Simulation summary

## tetragonal O4 Ta1 Ti1 (I41md)
DFT (r2SCAN) results
total magnetic moment per atom: 0.2 μB per atom